First-principles data

We ran PBEsol on r2SCAN geometries on a lattice Si atom given an initial recoil energy in disilicon dinitride oxide (sinoite structure, c < b < a, PKA bonded to 3 N and 1 O, 200-atom cell, 0 K, recoil along [0.4 -1 0.14], 32° from the nearest bond direction, impact parameter 0.5 Å to the Si atom 3.0 Å ahead, single trajectory at E_PKA = 56.3 eV) (remark: not checked against measurements) and found that its excess energy of the relaxed damaged cell over the undamaged cell is 4.64 eV. We ran PBEsol on r2SCAN geometries on a lattice B atom given an initial recoil energy in boron nitride (hexagonal BN structure, atom with 3 N neighbours, 192 atoms at 0 K, lattice from r2SCAN+rVV10, recoil direction [0.82 0.18 -1 0.92] (69° from a bond), passing 0.7 Å from the B atom 4.3 Å along the path, one run with a 35.7 eV recoil) (remark: not checked against measurements; run without spin, though a magnetic state lies lower) and found that its excess energy of the relaxed damaged cell over the undamaged cell is 15.00 eV.